Computed values

| Crystal | Symmetry | Functional | Mean atomic volume [Å³/atom] |
|---|---|---|---|
| TaNb2C3 | P-6m2, No. 187 | r2SCAN | 11.6 |
| Nb4BPS2 | P-3m1 | PBE | 15.1 |